First-principles data

At the HSE06 hybrid DFT level, PbGe4 (space group R3m, No. 160) shows a theoretical energy gap of 0.00 eV.
At the HSE06 hybrid DFT level, NaClF2 (space group R-3m, No. 166) shows a theoretical energy gap of 4.20 eV.
At the HSE03 level, Ga6AgLa (space group P4/mmm, No. 123) shows a theoretical energy gap of 0.00 eV.
At the r2SCAN meta-GGA level, SnLa2PbO6 (space group R3, No. 146) shows a theoretical energy gap of 3.11 eV.